[LAK on r²SCAN geometries] a-In-Zn-O (cation ratio In:Zn = 1:1), O atom (neighbours Zn at 1.88 Å (which has 4 O), In at 2.01 Å (4 O), In at 2.15 Å (6 O); 2.73 Å from the defect) at an O vacancy holding two H (charge 0; as two H on metals; the missing O was bonded to 3 In and 1 Zn; nearest metals Zn at 1.9 Å, In at 2.1 Å, In at 2.2 Å, In at 2.8 Å and In at 3.0 Å) (remark: such values missed their lab check; a learned potential made the glass): oxygen-17 quadrupolar coupling C_Q = 4.78 MHz, EFG tensor asymmetry = 0.37
[B3LYP-D4/C-PCM] breaking of the Ge-Si bond in a cluster model of SiGe, GeH2(SiH3)-SiH3, on reaction with F⁻ in the aqueous phase, direct reaction in 1 M etchant without forming an adduct, 6 extra explicit solvent waters (remark: this method missed its lab check; rough, as its top isn't a saddle; ωB97M-V's barriers for Ge and SiGe are far above those from measured etch rates): Gibbs free energy increase at 25 °C between the two points that define the ωB97M-V barrier = 178.9 kJ mol⁻¹
[HSE06-D3(BJ)//r²SCAN+rVV10] (2×1) Si(100) with one hydrogen atom chemisorbed on each atom of the surface dimers, etch step (*Si)2(*SiH)SiH + H(g) → (*Si)(*SiH)SiH2 + *Si• (H• breaking the Si-Si back bond; biaxially strained by -2%), simulation box with 1.14 nm² in-plane area (remark: its k-points omit Γ, so the gap may be too wide): theoretical band gap of the thin slab before the reaction step, including surface states = 2.11 eV, position of the slab's highest filled level prior to reaction, with the vacuum level set to zero = -5.29 eV, lowest unoccupied level of the slab relative to the vacuum level before reaction = -3.18 eV, theoretical Eg of the thin slab with adsorbed products, surface states included = 1.08 eV
[r²SCAN+rVV10] adsorbate-free amorphous Al2O3, etch step *AlCl + HCl(g) → *AlCl-Cl + H (on 1 Cl) (HCl splitting its H-Cl bond; once the site has reacted with 1 HCl), initial-state d(Al–O) = 1.71, 1.79, 1.82 Å, d(Al–Cl) = 2.11 Å, 1.11 nm² surface cell (remark: one patch of a glass that a learned potential made): position of the slab's highest filled level prior to reaction, with the vacuum level set to zero = -7.49 eV, lowest unoccupied level of the slab relative to the vacuum level before reaction = -3.10 eV, Δμz per cell (TS − initial surface, z pointing out of the surface) = 0.11 e Å
[DD-PBE0 on HSE06 geometries] monoclinic ZrO2 [P21/c], C on O's site next to Nb on Zr's site, charge 0, spin 1/2, on the O site with 4 Zr at a mean 2.21 Å, about C1 symmetry, nucleus: O with 3 Zr at 2.05 to 2.17 Å, 2.95 Å from the atom with the most spin (remark: this charge is never the stable one): isotropic ¹⁷O hyperfine constant A_iso = -6.46 MHz, ¹⁷O anisotropic HFCC A_aniso (A∥ = A_iso + 2A_aniso) = -3.43 MHz, electric quadrupole interaction constant eQV_zz/h of O-17 = -0.59 MHz, spin density integrated over the atom's Voronoi cell = 0.024 electrons
[HSE06 on r²SCAN+rVV10 geometries] HfS2 (P-3m1) with P on 2.08% of the S sites (6.2×10²⁰ cm⁻³), layered bulk crystal, periodic neutral dopants, pristine r2SCAN+rVV10 cell, no SOC (remark: not checked against measurements; the valence band edge is ill-defined): doping-induced shift of the lowest level of the split valence band edge (minority spin) = -0.254 eV, lowest Ev sublevel spectral weight (minority spin) = 18 %, shift due to doping of the second-lowest minority-spin level arising from the splitting of the valence band maximum (VBM) = -0.038 eV, spectral weight of the next-to-lowest minority-spin level formed by the splitting of the top of the valence band = 61 %, change in energy on doping of the third-lowest level of the split valence band edge, minority spin = 0.986 eV, share of the valence band edge spectral weight carried by its third-lowest sublevel, minority spin = 19 %
[r²SCAN+rVV10] Co monomer on Al(111) with a quarter of the first-layer atoms replaced by Ti (remark: not checked against measurements; the adatom is metastable, as it's lower once it enters or rearranges the surface; functionals disagree on its spin; the added element's arrangement is assumed): minimum activation energy for surface diffusion by hopping = 0.238 eV
[r²SCAN] wurtzite gallium nitride [P63mc], Al-N pair (Al_Ga–N_i), charge-state-specific ground-state geometry (remark: not checked against measurements): relaxation volume for q = +1, EF at the VBM = 11.1 Å^3, relaxation volume at charge +1, Fermi level at the bottom of the conduction band = 16.8 Å^3, ∂E^f/∂ε_biax, (001) plane, tensile ε > 0, q = +1, EF = VBM = -243 meV/%, strain derivative of the defect formation energy for uniaxial stress along [100] (tensile strain positive), charge state +1, EF at the VBM, minimum over defect orientations = -103 meV/%, maximum strain derivative of the defect formation energy over orientations, uniaxial tension along [100], charge state +1, Fermi level at the VBM = -40 meV/%
[ωB97M-V on a saddle from the learned potential OrbMol-v2] the gas-phase insertion ScBr3 + SiF2 → Sc(SiBrF2)Br2 (remark: not checked against measurements; DFT didn't confirm this saddle): electronic energy of the transition state for step 2 of 2 on the singlet pathway relative to the separated reactants = -87.3 kJ mol⁻¹
[HSE06] InGaZnO4 (IGZO) [P2/m], Rh dopant on a Ga site, Ga and Zn ordered in rows, charge 0, spin 1, about Cs symmetry, nucleus: Ga with 5 O at 1.90 to 2.08 Å, 3.07 Å from the atom with the most spin (remark: the isotropic part lacks core polarization): isotropic hf interaction constant a of ⁶⁹Ga = -10.0 MHz, anisotropic part (A∥ − a_iso)/2 of the ⁶⁹Ga hyperfine interaction = 0.46 MHz
[r²SCAN] O vacancy in the near-interface region of amorphous Al2O3 on (001)-oriented bixbyite In2O3, at a depth of 1.1 Å in amorphous Al2O3 from interface 2, with 3 Al and 1 In nearest neighbors (remark: one site in one model; one charge is only metastable; a nearby site is lower; a lower state of another sort isn't counted; not converged with the cell's size; a lower structure may be missing; the same calculation in HSE06 missed its lab check): position of the +2/0 defect level above the bixbyite In2O3 valence band maximum = 3.01 eV
[r²SCAN] Be+Si co-substituted rocksalt GaN (cation-site fractions: 8.33% Be, 8.33% Si), zero stress, one Ga40Be4Si4N48 special quasirandom structure (SQS) (remark: the same calculation in r2SCAN+rVV10 missed its lab check): relative energy with respect to the wurtzite phase = 924.6 meV per formula unit
[ωB97M-V/SMD//B3LYP-D4] the intermediate in the aqueous oxidation of the Si-Ge bond of SiF3-Ge(GeH3)3 (a cluster model of SiGe) by H2O2, 3 further explicit waters, etchant at 1 mol/L, multistep oxidation; at this point: adduct: WBI(Si–Ge_leaving) = 0.83, IAO partial charge of the central Si = 1.70 e, leaving Ge atom charge (IAO) = -0.23 e, Wiberg bond index of the newly formed Si–O bond = 0.52
[HSE06 on r²SCAN geometries] amorphous Ga-Zn oxide (Ga:Zn = 2:1), O atom (bonded to 3 Ga; 3.62 Å from the defect) at an O vacancy with one H 3.0 Å away (charge -1; as H on metal; the missing O was bonded to 2 Ga and 2 Zn; the metals nearest to the vacant site are Ga at 1.1 Å, Ga at 1.7 Å, Zn at 2.5 Å, Ga at 3.2 Å and Zn at 3.4 Å) (remark: such values missed their lab check; a learned potential made the glass; metals trap two of the electrons; includes a lasting rearrangement of the glass): oxygen-17 quadrupolar coupling C_Q = 6.39 MHz
[harmonic transition-state theory on optB88-vdW//rev-vdW-DF2] RuCl4* + Zn* → RuCl3* + ZnCl* over Ru(0001) at an Zn precoverage of 15.7 per nm², slab area 1.02 × 10⁻¹⁴ cm² per cell (remark: the same calculation in rev-vdW-DF2 missed its lab check on clean surfaces' barriers; the path's real top is probably higher; the barrier may be too low, as DFT didn't follow the whole path; only an estimate, as no saddle converged; may be too fast, as any rise to the separated fragments isn't counted): common logarithm of the rate constant of the forward reaction in s⁻¹ per site, at 200 °C and unit coverages = 9.9, common logarithm of the rate constant of the forward reaction in s⁻¹ per site, at 300 °C and unit coverages = 10.4, common logarithm of the rate constant of the forward reaction in s⁻¹ per site, at 400 °C and unit coverages = 10.8
[r²SCAN+rVV10//rev-vdW-DF2] SiH4(ads) → SiH3(ads) + H(ads) on Si-terminated Mo3Si(110), PF3-precovered at 3.7 nm⁻², slab area 1.35 × 10⁻¹⁴ cm² per cell (remark: the same calculation in rev-vdW-DF2 missed its lab check on clean surfaces' barriers; the layer rearranges into a higher form than its reference, and a lower one may exist): activation energy (Ea) relative to the adsorbed reactant state = 0.23 eV, reverse reaction barrier with respect to separately adsorbed products = 0.01 eV, ETS − E(gas-phase reactant) = -0.94 eV, TS energy shift, covered minus clean surface, gas-referenced = 0.35 eV